Calculations on Li2CeI6 [P-31m, trigonal] with r²SCAN with spin–orbit coupling yield a magnitude of the valence-band spin splitting of 0.00 meV, a valence-band spin-splitting strength αv of 0.00 eV Å, a spin-splitting energy ΔE (CB) of 0.00 meV and a k-linear conduction-band spin-splitting coefficient of 0.00 eV Å.